Formula	Space group	Case	Functional	Remark	Result
TiNbGa6	P4/mmm	Pb substituting for Ga (next to 8 Ga and 4 Nb), 1 in 24	HSE06 hybrid DFT	doubtful: it includes the strain energy of another functional's geometry	ΔE_sub 2.35 eV
La3In2	Immm	-	MACE-MPA-0 (machine-learned potential)	without LO-TO splitting	ω_max(Γ) 119 cm^-1
triclinic In6Ga2PNAs6	P1	-	PET-MAD-S 1.6 (machine-learned potential)	-	modulus of rigidity (Hill average) 31.46 GPa; Young's modulus (Voigt–Reuss–Hill average) 81.05 GPa; highest Γ-point phonon frequency of the simulation cell 466.8 cm^-1; ΔH_mix relative to In3GaNAs3 (Cm) and In3GaPAs3 (Cm) 6.593 meV per atom; Poisson's ratio (Voigt–Reuss–Hill average) 0.288; Vickers hardness predicted by an empirical model 4.751 GPa
TiSiO4	-	thin (010)-oriented layer, about 9 Å thick (on the ordered crystal's own axes)	HSE06 hybrid DFT	-	ionization energy 8.93 eV